First-principles data

formula & space group & case & theory & D(E) averaged from about 0.2 eV below to about 0.2 eV above EF [states/eV per atom] \\
\hline
GaCu2RuSc4(10-10) surface & R-3m & 6.6 Å film & r²SCAN & 0.705 \\